1. SnGe3 [I-42d], (110) surface plane, H-passivated thin film, t = 6.3 Å: hybrid DFT (HSE06) IP 4.89 eV
2. CrCu2S4 [P-42m], 2D sheet, 2L: HISS IP 6.26 eV
3. FeFr3F6 [Fm-3m], (110) surface plane, 10.1 Å thick layer: DFT (PBEsol) IP 4.88 eV
4. GaRbSbH [P3m1], (11-20) surface plane, 8.7 Å thick layer: DFT (PBEsol) IP 4.21 eV
5. TiGeO4, (100) thin film, approximately 9 Å thick, indexed in the unit cell of the ordered structure: TM IP 6.97 eV
6. In4S3Se3 [Pm], 2D sheet, layer number N = 1: EV93 (remark: doubtful) IP 4.62 eV
7. SrS3 [P-42_1m], (100) surface plane, 16.6 Å thick layer: DFT (PBEsol) IP 5.29 eV
8. Hg3SnS4 [I-42m], (100) surface plane, 12.0 Å thick layer: DFT (PBEsol) IP 4.95 eV
9. Bi2OSF2 [Pmc21], (110) surface, 10.3 Å film: DFT (PBEsol) IP 6.57 eV
10. MnSrTeO6 [P312], (11-20) surface plane, 10.2 Å thick layer: BEEF-vdW IP 6.01 eV
11. InAgSe2 [P3m1], (11-20) surface plane, 4.3 Å thick layer: DFT (r2SCAN) IP 5.95 eV
12. GaSF, 2D sheet: DFT (PBEsol) IP 8.39 eV
13. HgI2, 2D sheet: hybrid DFT (HSE06) IP 7.08 eV
14. Cd4ZnSTe4 [R3m], (11-20) surface, 6.6 Å film: DFT (r2SCAN) IP 5.60 eV
15. Ca2SF2 [P-3m1], (10-11) surface plane, 9.0 Å thick layer: r2SCAN+D3(BJ) IP 2.32 eV
16. chalcopyrite CdSiSb2, (110) surface plane, 9.0 Å thick layer: TASK IP 4.78 eV